NaLaIn₂I₆ (R3) (uniaxial strain ∥ [0001]: -4.5%) was studied in SCAN, where its hole mass (harmonic mean over directions) equals 1.626 m_e. Within SOGGA, SrZnC₂O₆ (R-3) is found to have a hole mass (harmonic mean over directions) of 2.490 m_e. In₂GaAlP₄ (R3m) (ε_biax = +1.6% in the (0001) plane, all other strains zero) was studied in PBEsol, where its hole mass (harmonic mean over directions) equals 0.185 m_e, its energy relative to the unstrained cell equals 6.129 meV/atom and its mean in-plane stress, positive in tension equals 2.668 GPa. Within MS0, Li₂GeBr₄ (I4/mmm) is found to have a hole mass (harmonic mean over directions) of 0.179 m_e. bismuthinite (Bi₂S₃) (+1.5% (100) biaxial strain) was studied in r2SCAN+D3(BJ), where its hole mass (harmonic mean over directions) equals 1.609 m_e, its energy relative to the unstrained cell equals 2.946 meV/atom and its mean in-plane stress, positive in tension equals 1.268 GPa. KSbI4 (C2/m) was studied in LDA (remark: doubtful), where its hole mass (harmonic mean over directions) equals 0.619 m_e. Within HSE06, LiLu₂NbO₆ (P2₁/c) (ε_biax = +1.6% in the (010) plane, all other strains zero) (remark: doubtful) is found to have a hole mass (harmonic mean over directions) of 2.704 m_e. SrVI₄ (P2/m) was studied in r2SCAN+D3(BJ) (remark: doubtful), where its hole mass (harmonic mean over directions) equals 2.708 m_e. Within rMS-RPBEl, a sheet of Ge2SeTe is found to have a hole mass (harmonic mean over directions) of 0.116 m_e. Within PBEsol, Ga2Se3S2 (Cm) (remark: doubtful) is found to have a hole mass (harmonic mean over directions) of 0.735 m_e. YTaO₄ (P-4m2) was studied in r²SCAN (remark: doubtful), where its hole mass (harmonic mean over directions) equals 1.380 m_e. SbAs3Te6 (P21/m) (+2.4% biaxial strain in the (001) plane) was studied in r²SCAN, where its hole mass (harmonic mean over directions) equals 0.447 m_e, its energy relative to the unstrained cell equals 4.363 meV/atom and its mean in-plane stress, positive in tension equals 0.884 GPa.